PbLuCuS3 (Cmcm) by DD-r²SCANH with spin-orbit coupling → theoretical E$_{gap}$ 1.98 eV
spinel Si$_3$N$_4$ by r2SCAN meta-GGA → energy relative to competing phases 161 meV per atom
Ba2PtAu (Amm2) by linear response in PBEsol → electron-phonon interaction constant λ 0.30
LiMgGaTeO6 (R3) by HSE06 hybrid DFT → V/N 10.0 A^3/atom